At the transition-state theory on HSE06-D3(BJ)//r2SCAN+rVV10 level, the reaction N-H* + Ir(MeCp)(chd) → N-Ir(MeCp)(chd·H)* (Ir(MeCp)(chd) = (1,3-cyclohexadiene)(methylcyclopentadienyl)iridium) on amorphous Si3N4 with 4.3×10¹⁴ cm⁻² NH2 and 4.3×10¹⁴ cm⁻² NH (supercell area 1.16 nm², p_gas = 10 Pa) (remark: r2SCAN+rVV10 missed its lab check on sticking probabilities; its edge-sharing tetrahedra may be unusually reactive; one patch of a glass that a learned potential made; the saddle may be that of another motion; the slab has a lower form; with estimated vibrations) shows a log10 of the surface reaction rate constant relative to the adsorbed state, k in s⁻¹, T = 250 °C of -8.5. According to transition-state theory on r2SCAN+rVV10, dicarbonyl(methylcyclopentadienyl)(nitrosyl)molybdenum adsorbed on native oxide of molybdenum, modeled as amorphous MoO3 with 4.1 OH per nm² (supercell area 1.46 nm², p_gas = 10 Pa) (remark: not checked against measurements; one patch of a glass that a learned potential made) has a log10 of the equilibrium fractional coverage by the intact molecule at 250 °C, ignoring reactions of -4.5. According to HSE06-D3(BJ)//r2SCAN+rVV10, the reaction Mo(CO)6 → Mo(CO)5* + CO on hydroxylated w-ZnO(0001) with 5.6 bridging OH nm⁻² (1.08 nm² supercell) (remark: r2SCAN+rVV10 missed its lab check on barriers; the polar slab has an unscreened field) has an activation barrier relative to the adsorbed state of 0.96 eV and an E_TS − E(separated reactants) of 0.34 eV. At the r2SCAN+rVV10 level, the reaction [C6H5O]* + HfCl4 → Cl* + [C6H5O]HfCl3 at a full inhibitor layer of phenol (bound by phenol + OH* → C6H5O* + H2O; 4.1 per nm²), less one molecule per cell, on amorphous SiO2 with 4.1 OH per 100 Å² of surface (1.45 nm² supercell) (remark: an unconfirmed saddle; one patch of a glass that a learned potential made; the slab has a lower form) shows a Hf–O distance between the reacting atoms in the transition state of 2.06 Å, a Cl–Si distance between the reacting atoms in the transition state of 2.19 Å, a Hf–Cl distance between the reacting atoms in the transition state of 2.66 Å and an O–Si distance between the reacting atoms in the transition state of 2.13 Å. According to transition-state theory on rev-vdW-DF2//r2SCAN+rVV10, the reaction Ru(tmm)(CO)3 → C7H5O3Ru* + H* (by C-H scission; Ru(tmm)(CO)3 = tricarbonyl(trimethylenemethane)ruthenium) on bare (111) face of rhodium (supercell area 0.99 nm², p_gas = 10 Pa) (remark: this method missed its lab check on sticking probabilities; its electronic state is in doubt; other bonds change too; r2SCAN+rVV10's magnetism here may be an artefact) has a log10 k_r (reverse reaction, k_r in s⁻¹) at 250 °C of 6.5 and a log10 of the reaction probability per surface collision at 250 °C of 0.0. At the optB88-vdW//r2SCAN+rVV10 level, HfCl4 adsorbed on a full inhibitor layer of (dimethylamino)trimethylsilane (bound by SiMe3(NMe2) + H* → SiC3H9* + C2H7N; 3.1 per nm²), less one molecule per cell, on hydroxylated monoclinic HfO2(-111), with 2.3 terminal OH and 2.3 bridging OH per nm² (1.31 nm² cell) (remark: not checked against measurements; the reference layer relaxed to a lower form) shows an adsorption energy of the intact molecule, negative when bound of -2.23 eV. According to transition-state theory on rev-vdW-DF2//r2SCAN+rVV10, the reaction [C6H6N]* + MoCl5 → Cl* + [C6H6N]MoCl4 at a full inhibitor layer of aniline (bound by aniline + OH* → C6H6N* + H2O; 3.3 per nm²) on hydroxylated hexagonal La2O3(0001) slab with a surface OH concentration of 10.0 nm⁻² (supercell area 1.20 nm², p_gas = 10 Pa) (remark: not checked against measurements; from a constrained structure, not a true saddle; other bonds change too; the constraint may raise the top; the slab has a lower form; the surface has many forms, and lower ones may exist; with estimated vibrations) has a log10 k_r (reverse reaction, k_r in s⁻¹) at 400 °C of -4.9. According to r2SCAN+rVV10, the reaction WF6 → WF5* + F* at a full inhibitor layer of butanethiol (bound by BuSH → C4H9S* + ½ H2; 6.1 per nm²), less one molecule per cell, on bare W(110) (1.48 nm² cell) (remark: the inhibitors move aside, over an unknown barrier; the reference layer relaxed to a lower form) has a Bader atomic charge of the F atom taking part in the reaction, at the transition state of -0.75 e. At the HSE06-D3(BJ)//r2SCAN+rVV10 level, the reaction O-[C3H9Si]* + InMe3 → O-InMe2* + [C3H9Si]Me (InMe3 = trimethylindium) at a full inhibitor layer of (dimethylamino)trimethylsilane (bound by SiMe3(NMe2) + H* → SiC3H9* + C2H7N; 2.7 per nm²) on amorphous Al2O3 with 7.2 OH per nm² (1.11 nm² cell) (remark: not checked against measurements; one patch of a glass that a learned potential made; the slab has a lower form) shows an E_TS − E(separated reactants) of 1.19 eV, an activation barrier relative to the adsorbed state of 1.95 eV, an energy change of reaction from isolated reactants to adsorbed products of -0.18 eV and an energy of the separated products relative to the separated reactants of 0.46 eV. According to transition-state theory on r2SCAN+rVV10, the reaction Ru(acac)2(CO)2 → Ru(acac)(CO)2* + acac* (Ru(acac)2(CO)2 = bis(acetylacetonato)dicarbonylruthenium) on bare (111) face of platinum (supercell area 1.67 nm², p_gas = 10 Pa) (remark: this method missed its lab check on sticking probabilities; a higher saddle may lie on the way; its electronic state is in doubt; the adsorbed molecule has a nearly broken bond; the product can fall back, so it assumes a further step that takes 1 s; the saddle may be that of another motion; with estimated vibrations) has a log10 of the net rate per site in s⁻¹ at 150 °C, ignoring competing reactions of 0.5, a log10 of the net rate per site in s⁻¹ at 250 °C, ignoring competing reactions of 0.2, a log10 of the net rate per site in s⁻¹ at 350 °C, ignoring competing reactions of 0.1 and a log10 of the net rate per site in s⁻¹ at 450 °C, ignoring competing reactions of 0.0. At the transition-state theory on HSE06-D3(BJ)//r2SCAN+rVV10 level, the reaction Si-H* + MoCl5 → Si-Cl* + MoHCl4 at a full inhibitor layer of butanethiol (bound by BuSH + NH2* → C4H9S* + NH3; 3.4 per nm²) on Si(100)-(2×1), with one NH2 and one H on each dimer, and every NH2 on the same side of the row (1.18 nm² cell, gas at 10 Pa) (remark: not checked against measurements; from a constrained structure, not a true saddle; its electronic state is in doubt; the true top may be higher; with estimated vibrations) shows a log10 of the surface reaction rate constant relative to the adsorbed state, k in s⁻¹, T = 400 °C of 7.8. According to r2SCAN+rVV10, tetrakis(ethylmethylamido)hafnium adsorbed on Mo(110), with half a layer of O in threefold hollows (2×1) (1.12 nm² cell) (remark: not checked against measurements; crowded by its periodic images) has an adsorption energy of the intact molecule, negative when bound of -2.92 eV. According to transition-state theory on optB88-vdW//r2SCAN+rVV10, the reaction HfCl4 → HfCl3* + Cl* (opening one of the surface's Si-Si bonds) on Si0.5Ge0.5(100), with OH on each dimer's Si and H on its Ge, on alternate sides of the row (1.22 nm² cell, gas at 10 Pa) (remark: r2SCAN+rVV10 missed its lab check on sticking probabilities; a lower path may exist; one random arrangement of the alloy; the product can fall back, so it assumes a further step that takes 1 s; with estimated vibrations) has a log10 of the net rate per site in s⁻¹ at 150 °C, ignoring competing reactions of -28.0, a log10 of the net rate per site in s⁻¹ at 250 °C, ignoring competing reactions of -24.9, a log10 of the net rate per site in s⁻¹ at 350 °C, ignoring competing reactions of -23.1 and a log10 of the net rate per site in s⁻¹ at 450 °C, ignoring competing reactions of -21.8. According to transition-state theory on rev-vdW-DF2//r2SCAN+rVV10, the reaction Ru(tmm)(CO)3 → C7H5O3Ru* + H* (by C-H scission; Ru(tmm)(CO)3 = tricarbonyl(trimethylenemethane)ruthenium) at a full inhibitor layer of octylphosphonic acid (bound by OctPO3H2 → PC8H18O3* + ½ H2; 5.7 per nm²), less one molecule per cell, on bare (0001) face of ruthenium (supercell area 1.57 nm², p_gas = 10 Pa) (remark: not checked against measurements; from a constrained structure, not a true saddle; the reference layer relaxed to a lower form; with estimated vibrations) has an Arrhenius activation energy of the surface reaction starting from the adsorbed state at 250 °C of 3.63 eV, a log10 of the surface reaction rate constant relative to the adsorbed state, k in s⁻¹, T = 250 °C of -22.5 and a log10 of the reaction probability per surface collision at 250 °C of -35.9. According to rev-vdW-DF2//r2SCAN+rVV10, MoO2Cl2 adsorbed on a full inhibitor layer of aniline (bound by aniline → C6H6N* + H*; 2.7 per nm²), less one molecule per cell, on clean NiSi(010) (Pnma setting, b the shortest axis) (1.13 nm² supercell) (remark: not checked against measurements; the slab has a lower form) has an adsorption energy of the intact molecule, negative when bound of -2.33 eV. According to RPBE//r2SCAN+rVV10, MoCl5 adsorbed on unpassivated (111)-oriented CoSi2 with a terminal Si-Co-Si trilayer (1.10 nm² supercell) (remark: not checked against measurements; a lower, reacted state exists) has an adsorption energy of the intact molecule, negative when bound of -0.80 eV.